Simulation summary

SiCl₄ (I4̄2m) was studied in LDA, where its theoretical band gap equals 5.5 eV.
ordered Ge₀.₅Si₂Sn₀.₅C₂ (I4̄) (uniaxial strain ε = +1.5% along [001]) was studied in HSE, where its theoretical band gap equals 1.7 eV.
Within HISS, Tl2ZrF6 (P-3m1) (+2% biaxial strain in the (0001) plane) is found to have a theoretical band gap of 6.5 eV.
4H(a)-TaSe₂ (biaxial ε∥ = -1%, (0001) plane) was studied in HSE06+D3(BJ), where its theoretical band gap equals 0.0 eV. Experimentally, unstrained TaSe2 (2H, P63/mmc) has a band gap of 0 eV (a metal, no gap).
Within GGA-PBEsol, CoFe₂Ge (P4/mmm) (with the lattice vectors of Fe₂SiGe) is found to have a theoretical band gap of 0.0 eV.
ScLiO₂ (I4₁/amd) was studied in GW (G0W0 from r²SCAN), where its theoretical band gap equals 6.4 eV.
Within PBEsol+D4, MgNa₂SiSe₄ (I4̄2m) is found to have a theoretical band gap of 2.2 eV.
Pt₂HfTe₆ (R3̄) was studied in HSE06+D3(BJ) (remark: doubtful: it relaxed to a cell whose proportions differ from the given one's by over 8%), where its theoretical band gap equals 0.0 eV.
Within MS2, In₂AgNaSe₃Te (P1) is found to have a theoretical band gap of 1.0 eV.
B₂NP (P4̄m2) (uniaxial strain ε = +1% along [001]) was studied in HSE, where its theoretical band gap equals 1.5 eV.
Within HISS+SOC, Rh₂MgB₂ (I4/mmm) (with the lattice vectors of MgCo₂B₂) is found to have a theoretical band gap of 0.0 eV.
Within RS-DDH, MgSiO₃ (C2/m) is found to have a theoretical band gap of 8.2 eV. Experimentally, MgSiO3 (enstatite, Pbca) has a band gap of 8.8 eV (300 K, normal-incidence specular reflectance).